{"formula": "CaTi2Rh2", "sg": "I4/mmm", "xc": "r2SCAN", "optical reflectivity R at 450 nm [%]": 43, "optical reflectivity R at 550 nm [%]": 42, "optical reflectivity R at 633 nm [%]": 48, "optical reflectivity R at 650 nm [%]": 48}
{"formula": "La8Co2Ir", "sg": "C2/m", "xc": "r2SCAN", "density of states at the Fermi level with spin-orbit coupling [per eV per atom]": 0.95, "spin-orbit-corrected cohesive energy E_coh [eV per atom]": 4.37}
{"formula": "Ti2AsTe2", "sg": "R-3m", "xc": "r2SCAN+rVV10", "reflection dip wavelength λ_dip [nm]": 570, "dip reflectivity R_dip [%]": 42}
{"formula": "Zn3V9O16", "sg": "C2", "xc": "r2SCAN+U", "average net Bader charge per Zn atom [e]": 1.34, "average net Bader charge per V atom [e]": 1.89, "average net Bader charge per O atom [e]": -1.31}
{"formula": "Sr2NiSi3", "sg": "Pmm2", "xc": "r2SCAN", "first-neighbor distance r(Ni–Si) [Å]": 2.26, "smallest silicon–silicon separation d_min [Å]": 2.40, "first-neighbor distance r(Sr–Si) [Å]": 3.27}
{"formula": "KRhBeH6", "sg": "P312", "xc": "r2SCAN", "effective mass of conduction electrons within the a–b plane [mₑ]": 0.64, "electron m* (∥ c) [mₑ]": 1.8}
{"formula": "La2Cu4AlSn3", "sg": "P-4m2", "xc": "r2SCAN", "Al quadrupolar coupling magnitude [MHz]": 8.98, "maximum aluminum nuclear quadrupole resonance (NQR) frequency [MHz]": 2.69}
{"formula": "LuBiO3", "sg": "R3c", "xc": "r2SCAN", "valence-band separation Ev1 − Ev2 [eV]": 0.00}
{"formula": "Y4NiIn", "sg": "F-43m", "xc": "r2SCAN", "first-neighbor distance r(Y–Ni) [Å]": 2.81, "smallest indium–indium separation d_min [Å]": 3.18, "first-neighbor distance r(Y–In) [Å]": 3.23}
{"formula": "SrZrO2S", "sg": "P4mm", "xc": "r2SCAN shifted to the HSE06 gap", "long-wavelength refractive index": 2.08, "optical permittivity ε_opt": 4.32, "optical constant n at 589 nm": 2.14, "long-wavelength birefringence": 0.135, "birefringence at a wavelength of 589 nm": 0.162, "Abbe coefficient": 26}
{"formula": "Fr2MnFe(CN)6", "sg": "Fm-3m", "xc": "HSE06", "theoretical band gap Eg [eV]": 4.9}
{"formula": "Mg2Pd8Pt3", "sg": "P-1", "xc": "r2SCAN", "N(EF) [per eV per atom]": 1.23}